{"formula": "clean Si0.5Ge0.5(001)-(2×1) surface", "case": "reaction BH3(g) → BH2* + H* (dissociative adsorption) at the two atoms of one dimer (bare Si and bare Si), 2.46 nm² surface cell", "xc": "r2SCAN+rVV10", "remark": "one random arrangement of the alloy", "d(B–Si) at the TS (bond formed) [angstrom]": 1.97, "d(H–Si) at the TS (bond formed) [angstrom]": 1.52, "transition-state interatomic distance of the B–H bond broken in the reaction [angstrom]": 1.96, "lower limit of the transition-state imaginary frequency [cm^-1]": 264}
{"formula": "clean Si0.75Ge0.25(001)-(2×1) surface", "case": "reaction BH3(g) → BH2* + H* (dissociative adsorption) at the two atoms of one dimer (bare Si and bare Si), 2.41 nm² surface cell", "xc": "r2SCAN+rVV10", "remark": "one random arrangement of the alloy", "d(B–Si) at the TS (bond formed) [angstrom]": 1.97, "d(H–Si) at the TS (bond formed) [angstrom]": 1.52, "transition-state interatomic distance of the B–H bond broken in the reaction [angstrom]": 1.96, "lower limit of the transition-state imaginary frequency [cm^-1]": 264}